{"compound": "MnMoO4 (manganese(II) molybdate)", "space_group": "P-421m", "method": "a test of r²SCAN+U's magnetic order (no splitting calculated)", "remark": "not an altermagnet", "average altermagnetic spin splitting (HSE06) [eV]": 0.000}